DFT results

BaPd5 (space group P6/mmm), Au incorporated on the Pd sublattice (8-fold site), 1 of 30 replaced; r2SCAN; density of states within about 0.4 eV of the Fermi energy: 0.809 states/eV per atom
ScBiS2 (space group C2/c); HSE06; density of states within about 0.4 eV of the Fermi energy: 0.108 states/eV per atom
Ra2CuPoO6 (space group Fm-3m), Sb incorporated on the Po sublattice, 1 of 4 replaced; PBEsol; density of states within about 0.4 eV of the Fermi energy: 0.406 states/eV per atom
Pd8AgZn2 (space group C2/m); r2SCAN; density of states within about 0.4 eV of the Fermi energy: 0.733 states/eV per atom
BaAu2Sn (space group R-3m); PBEsol; density of states within about 0.4 eV of the Fermi energy: 0.468 states/eV per atom
La3RhAg2In3 (space group P31m), Zn substituting for In, 1 in 9; PBEsol; density of states within about 0.4 eV of the Fermi energy: 0.867 states/eV per atom
TaCo6Al5 (space group Cmmm); r2SCAN; density of states within about 0.4 eV of the Fermi energy: 0.383 states/eV per atom; electron spin polarization in an energy window around EF: 47.93 %; maximum local spin moment: 0.617 μ_B
Ta2CrMo2Fe (space group C2/m); r2SCAN; density of states within about 0.4 eV of the Fermi energy: 0.713 states/eV per atom; electron spin polarization in an energy window around EF: 17.77 %; maximum local spin moment: 2.595 μ_B
MoN (space group P3m1); HSE06; density of states within about 0.4 eV of the Fermi energy: 0.467 states/eV per atom
NbAu2 (space group I4/mmm), W substituting for Nb, 1 in 9; r2SCAN; density of states within about 0.4 eV of the Fermi energy: 0.634 states/eV per atom
Cr2Hf2C3 (space group P-1), Co incorporated on the Cr sublattice, 1 of 10 replaced; PBEsol; density of states within about 0.4 eV of the Fermi energy: 0.564 states/eV per atom
CaSi2 (space group I41/amd); HSE06; density of states within about 0.4 eV of the Fermi energy: 0.235 states/eV per atom
Sc3Sb2Te (space group P63/mmc); mBEEF; density of states within about 0.4 eV of the Fermi energy: 0.409 states/eV per atom
YAg4Al8 (space group C2/m), neutral Ag vacancy, 26-atom cell; r2SCAN; density of states within about 0.4 eV of the Fermi energy: 0.288 states/eV per atom
Ti2WMoS8 (space group Imm2), neutral W-on-Ti antisite defect, 24-atom host supercell; rVV10 (remark: doubtful: the average over energy may be far from the value at the Fermi level itself, and can even change the other way); density of states within about 0.4 eV of the Fermi energy: 0.347 states/eV per atom
NbMoS2Se2 (space group Imm2); LDA; density of states within about 0.4 eV of the Fermi energy: 0.389 states/eV per atom
Mg2Cu3P (space group P63/mmc); r2SCAN; density of states within about 0.4 eV of the Fermi energy: 0.195 states/eV per atom
Mg2AuAg (space group P4/mmm), neutral vacant Mg site, 32-atom host supercell; HSE06; density of states within about 0.4 eV of the Fermi energy: 0.246 states/eV per atom
BaMg5Al2 (space group Immm), Zn incorporated on the Al sublattice, 1 of 16 replaced; PBEsol; density of states within about 0.4 eV of the Fermi energy: 0.445 states/eV per atom
Zr6PdIn (space group Pm-3), Zn substituting for In, 1 in 4; PBEsol; density of states within about 0.4 eV of the Fermi energy: 1.068 states/eV per atom
Nb5WC3N3 (space group P3m1), O incorporated on the N sublattice (site 2 of 3), 1 of 12 replaced; AM05; density of states within about 0.4 eV of the Fermi energy: 0.372 states/eV per atom
ZrNiGa (space group P-62m), Hf incorporated on the Zr sublattice, 1 of 9 replaced; N12; density of states within about 0.4 eV of the Fermi energy: 0.522 states/eV per atom
YFeC (space group P42/mmc), La incorporated on the Y sublattice, 1 of 8 replaced; r2SCAN; density of states within about 0.4 eV of the Fermi energy: 0.643 states/eV per atom; electron spin polarization in an energy window around EF: -44.27 %; net μ_spin per cell: 13.34 μ_B; maximum local spin moment: 1.957 μ_B
Pd2InO4 (space group C2/c), Ga incorporated on the In sublattice, 1 of 4 replaced; r2SCAN; density of states within about 0.4 eV of the Fermi energy: 0.289 states/eV per atom
Pd5Al3 (space group Pbam); v2-sregTM; density of states within about 0.4 eV of the Fermi energy: 0.333 states/eV per atom
Pd5BiSe (space group P4/mmm), neutral vacant Bi site, 28-atom host supercell; PBEsol (remark: doubtful: the average over energy may be far from the value at the Fermi level itself, and can even change the other way); density of states within about 0.4 eV of the Fermi energy: 0.585 states/eV per atom
HfPdAgIn (space group F-43m), Cd substituting for In, 1 in 8; HSE06; density of states within about 0.4 eV of the Fermi energy: 0.342 states/eV per atom
Rh3Sn (space group P63/mmc); SCAN; density of states within about 0.4 eV of the Fermi energy: 0.794 states/eV per atom
NbNi2Al (space group P63/mmc), neutral Al vacancy, 32-atom cell; LDA; density of states within about 0.4 eV of the Fermi energy: 0.652 states/eV per atom
VPdAg (space group C2/c); HSE06; density of states within about 0.4 eV of the Fermi energy: 0.530 states/eV per atom
CdSn6ZnO8 (space group Pm), neutral vacant Sn site (site 6 of 6), 32-atom host supercell; LDA; density of states within about 0.4 eV of the Fermi energy: 0.146 states/eV per atom
Hf2V3Rh (space group R-3m), neutral vanadium-on-Rh antisite defect, 24-atom host supercell; optB88-vdW; density of states within about 0.4 eV of the Fermi energy: 1.179 states/eV per atom